Calculated properties

r2SCAN on HSE06 geometries run on β-SiC, W on the Si site (W_Si), 3C polytype, charge 0, spin 1, about Td symmetry, nucleus: C with 4 Si at 1.89 Å, 3.61 Å from the atom with the most spin, mean of 12 alike (remark: in a test radical the isotropic part was over 25% off the all-electron value) finished: isotropic ¹³C hyperfine coupling a = -0.33 MHz, axial ¹³C hyperfine coupling b (A∥ = a + 2b) = 0.35 MHz